Simulation summary

At the PET-MAD-S 1.6 (machine-learned potential) level, neutral interstitial C (C_i) in AuCu2 in P63/mmc, hexagonal (supercell of 36 atoms, under copper-rich conditions) shows a formation energy of 3.43 eV.